DFT results

Calculations on Zr2TiGa3 (P4/mmm) with WC yield a density of states within about 0.2 eV of the Fermi level of 0.944 states/eV per atom.
With HSE06+D3, we obtain for C18H4F4N4S4 (P-1) (at a pressure of 4.5 GPa) a mean electron effective mass of 1.45 electron masses.